| compound | symmetry | system | theory | remark | result |
|---|---|---|---|---|---|
| CaMg2AsP | P3m1 | 1/1 superlattice | DFT-r2SCAN | - | hole eff. mass (directional harmonic avg.) 0.351 m_e; highest phonon frequency at q = 0 for the cell used in the calculation 311.9 1/cm |
| Na2YAgI6 | R3 | - | DFT (LDA) | - | hole eff. mass (directional harmonic avg.) 0.837 m_e |
| Sc5AlN6 | Pmmm | - | DFT-HSE06 | - | density 4.288 g/cm^3; avg. NN distance rNN 2.185 angstrom; unit-cell parameter a 3.120 angstrom; lattice parameter b 4.453 angstrom; cell length c 9.358 angstrom; ⟨d⟩ from the Al site to its 6 NNs 2.158 angstrom |
| Sc6AlN7 | Immm | -0.8% isotropic strain within the (001) plane | PET-OMAD-S (machine-learned potential) | - | strain-induced change in total energy 2.046 meV per atom; mean in-plane stress (negative in compression) -3.917 GPa |
| PbMoF6 | R-3 | - | DFT-r2SCAN | doubtful: the cell isn't fully relaxed | frequency of the lowest Γ-point optical mode (negative values denote imaginary frequencies) -182.3 1/cm |
| CrFeIr2 | I-4m2 | - | DFT-r2SCAN | without LO-TO splitting | highest optical phonon frequency at Γ 287 1/cm |
| NbBS | R-3m | same cell size and shape as NbBSe | SCAN+rVV10 | - | DOS near EF (about ±0.2 eV) 0.178 states/eV per atom |
| InGa2P2As | I-4m2 | at 2 GPa | HSE12 | - | calculated band-gap energy 2.0 eV |